First-principles data

Q: What does SevenNet-l3i5 (machine-learned potential) give for a 2D slab of ordered NbTe<sub>0.25</sub>S<sub>0.75</sub>Se?
A: The ΔH<sub>f</sub> is -0.82 eV/atom.

Q: What does SevenNet-l3i5 (machine-learned potential) give for AuSc<sub>2</sub>NaO<sub>4</sub> [P-1, No. 2]?
A: The mean atomic volume is 14.4 Å³/atom.

Task: estimate the DFT (PBEsol) result for the (001) surface of TiSe [Pnma] (9.3 Å film).
Answer: electron work function 4.05 eV

Q: What does r²SCAN+rVV10 give for SnPb<sub>4</sub>S<sub>3</sub>Te<sub>2</sub> [I4mm, No. 107] (remark: doubtful: it includes the strain energy of another functional's geometry)?
A: The ΔH<sub>f</sub> is -0.55 eV/atom.

Q: What does DFT (PBE) give for neutral O<sub>i</sub> in Pb<sub>2</sub>Rh [I4/mcm, No. 140] (24-atom simulation cell, Rh-rich chemical potentials)?
A: The formation enthalpy is -0.74 eV.

Q: What does PBE+D3(BJ) give for a sheet of WMoS2Se2 [Cm] (2 layers) (remark: doubtful)?
A: The EA is 3.94 eV.

Q: What does revTPSS give for Sn<sub>As</sub> in SrAs<sub>2</sub>O<sub>6</sub> [P-31m, No. 162] (1 of 6 replaced)?
A: The total spin magnetic moment of the cell is 1 μ_B and the highest spin magnetic moment among all atomic sites is 0.069 μ_B.

Task: estimate the AM05 result for Cd<sub>Na</sub> in ilmenite BiNaO<sub>3</sub> [R-3, No. 148] (1 of 6 replaced).
Answer: theoretical HOMO-LUMO gap 0.000 eV

Task: estimate the DFT (r2SCAN) result for GaAl2PSbAs [P1].
Answer: average bond length from Sb to its 4 closest atoms 2.630 Å

Task: estimate the DFT (PBE) result for In<sub>2</sub>Li [P-3m1, No. 164].
Answer: theoretical energy gap 0.00 eV

Task: estimate the rSCAN result for Sn<sub>5</sub>SiGe<sub>6</sub> [P3m1, No. 156].
Answer: ΔH<sub>f</sub> 0.07 eV/atom

Q: What does DFT (PBE) give for Ba<sub>6</sub>N<sub>2</sub>BiSb [P-6m2, No. 187]?
A: The ΔH<sub>f</sub> is -0.85 eV/atom.

Q: What does SCC-DFTB (tight binding) give for 4H-Ag(10-10) surface (film thickness 10.2 Å)?
A: The D(E) averaged from about 0.2 eV below to about 0.2 eV above E<sub>F</sub> is 0.394 states/eV per atom.

Task: estimate the DFT (PBE) result for zinc-blende GaN(110) surface (film thickness 9.7 Å).
Answer: EA 4.30 eV
In experiments on GaN (wurtzite, P63mc), the electron affinity is 4.1 eV (298 K).

Q: What does rev-vdW-DF2 give for a 2D slab of 6R-PbI<sub>2</sub> [R-3m, No. 166] (1 monolayer)?
A: The IP is 6.49 eV.

Task: estimate the DFT (PBE) result for a sheet of TaSnS2Se2 [Pm] (2 layers).
Answer: electron work function 5.47 eV

Q: What does DFT (PBE) give for Ga substituting for Si in Cr3Si [Pm-3n] (12.5% Ga)?
A: The D(E) averaged from about 0.4 eV below to about 0.4 eV above E<sub>F</sub> is 0.703 states/eV per atom.

Q: What does DFT-LDA give for a neutral Si-on-Ge antisite in SiGe [P-3m1] (36-atom cell, Si-rich) (remark: doubtful: it includes the strain energy of another functional's geometry)?
A: The formation enthalpy is 0.15 eV.

Q: What does DFT (r2SCAN) give for Zr<sub>Nb</sub> (site 1 of 2) in AlNbHfC [P-6m2, No. 187] (doped with 8.33% zirconium)?
A: The D(E) averaged from about 0.4 eV below to about 0.4 eV above E<sub>F</sub> is 0.297 states/eV per atom.

Q: What does DFT (PBE) give for Pt<sub>2</sub>Si<sub>3</sub>(0001) surface [P6<sub>3</sub>/mmc, No. 194] (film thickness 6.0 Å) (remark: doubtful)?
A: The D(E) averaged from about 0.2 eV below to about 0.2 eV above E<sub>F</sub> is 0.364 states/eV per atom.

Q: What does PET-OMat-S (machine-learned potential) give for Fe<sub>4</sub>NbTi [P6<sub>3</sub>mc, No. 186]?
A: The C44 is 54.83 GPa.

Task: estimate the DFT (PBEsol) result for MoGeSi [I4mm].
Answer: bulk modulus B<sub>0</sub> 199 GPa

Q: What does DFT (r2SCAN) give for the (100) surface of RuCoNiCu [I-4m2] (7.1 Å film)?
A: The D(E) averaged from about 0.2 eV below to about 0.2 eV above E<sub>F</sub> is 1.458 states/eV per atom.

Task: estimate the DFT (r2SCAN) result for CdPbTe<sub>2</sub> [R3m, No. 160].
Answer: theoretical energy gap 0.86 eV